DFT results

Q: What does r²SCAN+U give for tetragonal LiNiCoF<sub>6</sub> [P4<sub>2</sub>nm]?
A: The modulus of rigidity is 42.5 GPa, the Young's modulus is 110 GPa, the Poisson's ratio σ is 0.30, the ρ is 4.14 g/cm³, the bulk modulus is 91.0 GPa and the elastic anisotropy (universal index) is 1.1.

Q: What does r²SCAN give for trigonal YMgRh<sub>2</sub>Ge<sub>2</sub> [P-3m1]?
A: The modulus of rigidity is 57.6 GPa, the Young's modulus is 148 GPa, the Poisson's ratio σ is 0.29, the ρ is 7.37 g/cm³, the bulk modulus is 114 GPa and the elastic anisotropy (universal index) is 1.2.

Task: estimate the r²SCAN result for hexagonal Zr<sub>6</sub>Ge<sub>2</sub>Si [P-62m].
Answer: modulus of rigidity 75.0 GPa, Young's modulus 188 GPa, Poisson's ratio σ 0.26, ρ 6.60 g/cm³, bulk modulus 128 GPa and elastic anisotropy (universal index) 0.17

Task: estimate the r²SCAN+rVV10 result for rhombohedral Zr<sub>5</sub>P<sub>2</sub>S<sub>4</sub> [R-3m].
Answer: modulus of rigidity 38.3 GPa, Young's modulus 98.2 GPa, Poisson's ratio σ 0.28, ρ 5.04 g/cm³, bulk modulus 72.0 GPa and elastic anisotropy (universal index) 0.66

Task: estimate the r²SCAN result for trigonal NaMgRhF<sub>6</sub> [P-31c].
Answer: modulus of rigidity 24.4 GPa, Young's modulus 62.5 GPa, Poisson's ratio σ 0.28, ρ 3.84 g/cm³, bulk modulus 41.4 GPa and elastic anisotropy (universal index) 0.89

Task: estimate the r²SCAN result for orthorhombic Lu<sub>2</sub>ZnS<sub>4</sub> [Pnma].
Answer: modulus of rigidity 34.7 GPa, Young's modulus 90.0 GPa, Poisson's ratio σ 0.30, ρ 5.68 g/cm³, bulk modulus 74.1 GPa and elastic anisotropy (universal index) 0.03

Q: What does r²SCAN give for trigonal TiTa<sub>6</sub>Nb<sub>2</sub> [P-3m1]?
A: The modulus of rigidity is 49.9 GPa, the Young's modulus is 137 GPa, the Poisson's ratio σ is 0.38, the ρ is 13.6 g/cm³, the bulk modulus is 185 GPa and the elastic anisotropy (universal index) is 0.09.

Task: estimate the r²SCAN result for Mg3Rh3Ge [R-3m].
Answer: modulus of rigidity 69.0 GPa, Young's modulus 175 GPa, Poisson's ratio σ 0.27, ρ 6.75 g/cm³, bulk modulus 125 GPa and elastic anisotropy (universal index) 0.04

Q: What does r²SCAN+rVV10 give for monoclinic BaSb<sub>2</sub>S<sub>4</sub> [P2<sub>1</sub>/c]?
A: The modulus of rigidity is 17.6 GPa, the Young's modulus is 44.9 GPa, the Poisson's ratio σ is 0.28, the ρ is 4.55 g/cm³, the bulk modulus is 33.2 GPa and the elastic anisotropy (universal index) is 0.18.

Task: estimate the r²SCAN result for orthorhombic SrPt [Cmcm].
Answer: modulus of rigidity 25.5 GPa, Young's modulus 66.3 GPa, Poisson's ratio σ 0.30, ρ 8.88 g/cm³, bulk modulus 53.6 GPa and elastic anisotropy (universal index) 0.26

Task: estimate the r²SCAN result for tetragonal FePd<sub>5</sub>Te [P4/mmm].
Answer: modulus of rigidity 49.4 GPa, Young's modulus 133 GPa, Poisson's ratio σ 0.35, ρ 10.2 g/cm³, bulk modulus 145 GPa and elastic anisotropy (universal index) 0.67

Task: estimate the r²SCAN+U result for double perovskite La<sub>2</sub>CoPtO<sub>6</sub>.
Answer: modulus of rigidity 53.2 GPa, Young's modulus 144 GPa, Poisson's ratio σ 0.36, ρ 8.25 g/cm³, bulk modulus 166 GPa and elastic anisotropy (universal index) 0.40

Task: estimate the r²SCAN result for monoclinic Mg<sub>4</sub>Ag<sub>3</sub>Zn<sub>2</sub> [C2/m].
Answer: modulus of rigidity 25.4 GPa, Young's modulus 67.6 GPa, Poisson's ratio σ 0.33, ρ 5.78 g/cm³, bulk modulus 66.9 GPa and elastic anisotropy (universal index) 9.3

Q: What does r²SCAN give for ScHf3Ni4 [Pm]?
A: The modulus of rigidity is 40.7 GPa, the Young's modulus is 112 GPa, the Poisson's ratio σ is 0.37, the ρ is 10.5 g/cm³, the bulk modulus is 144 GPa and the elastic anisotropy (universal index) is 0.83.

Q: What does r²SCAN give for β-TaON [P2<sub>1</sub>/c]?
A: The modulus of rigidity is 142 GPa, the Young's modulus is 366 GPa, the Poisson's ratio σ is 0.29, the ρ is 10.9 g/cm³, the bulk modulus is 291 GPa and the elastic anisotropy (universal index) is 0.45.

Q: What does r²SCAN give for monoclinic HoCuW<sub>2</sub>O<sub>8</sub> [P2/c]?
A: The modulus of rigidity is 35.1 GPa, the Young's modulus is 94.5 GPa, the Poisson's ratio σ is 0.34, the ρ is 8.31 g/cm³, the bulk modulus is 81.4 GPa and the elastic anisotropy (universal index) is 3.8.

Task: estimate the r²SCAN+rVV10 result for tetragonal Sr<sub>2</sub>CoN [P4/mmm].
Answer: modulus of rigidity 27.3 GPa, Young's modulus 70.5 GPa, Poisson's ratio σ 0.29, ρ 4.12 g/cm³, bulk modulus 53.3 GPa and elastic anisotropy (universal index) 4.8

Q: What does r²SCAN give for trigonal BiMgF<sub>6</sub> [P-31c]?
A: The modulus of rigidity is 24.9 GPa, the Young's modulus is 60.1 GPa, the Poisson's ratio σ is 0.21, the ρ is 5.17 g/cm³, the bulk modulus is 31.8 GPa and the elastic anisotropy (universal index) is 1.5.

In experiments on CaCu(AsO4)(OH) (P212121), the density is 4.227 g/cm³ (staszicite).
Q: What does r²SCAN give for conichalcite (CaCu(AsO<sub>4</sub>)(OH))?
A: The modulus of rigidity is 44.7 GPa, the Young's modulus is 115 GPa, the Poisson's ratio σ is 0.29, the ρ is 4.34 g/cm³, the bulk modulus is 91.1 GPa and the elastic anisotropy (universal index) is 0.24.

Task: estimate the r²SCAN+rVV10 result for tetragonal Ag<sub>2</sub>NiVSe<sub>4</sub> [P-42m].
Answer: modulus of rigidity 10.2 GPa, Young's modulus 27.4 GPa, Poisson's ratio σ 0.35, ρ 5.28 g/cm³, bulk modulus 29.3 GPa and elastic anisotropy (universal index) 2.1

Task: estimate the r²SCAN result for hexagonal Zr<sub>4</sub>SnAsN<sub>2</sub> [P-6m2].
Answer: modulus of rigidity 88.9 GPa, Young's modulus 225 GPa, Poisson's ratio σ 0.27, ρ 7.32 g/cm³, bulk modulus 160 GPa and elastic anisotropy (universal index) 0.21

Task: estimate the r²SCAN+rVV10 result for orthorhombic BaSm<sub>2</sub>Te<sub>4</sub> [Pnma].
Answer: modulus of rigidity 20.3 GPa, Young's modulus 52.3 GPa, Poisson's ratio σ 0.29, ρ 6.16 g/cm³, bulk modulus 40.9 GPa and elastic anisotropy (universal index) 0.21

In experiments on RbAuCl4 (C2/c), the density is 4.02 g/cm³ (pycnometry).
Task: estimate the r²SCAN+rVV10 result for monoclinic RbAuCl<sub>4</sub> [C2/c].
Answer: modulus of rigidity 5.8 GPa, Young's modulus 15.5 GPa, Poisson's ratio σ 0.33, ρ 4.18 g/cm³, bulk modulus 15.5 GPa and elastic anisotropy (universal index) 1.2

Q: What does r²SCAN give for tetragonal NiCu<sub>3</sub> [P4/mmm]?
A: The modulus of rigidity is 62.1 GPa, the Young's modulus is 167 GPa, the Poisson's ratio σ is 0.35, the ρ is 9.30 g/cm³, the bulk modulus is 180 GPa and the elastic anisotropy (universal index) is 1.9.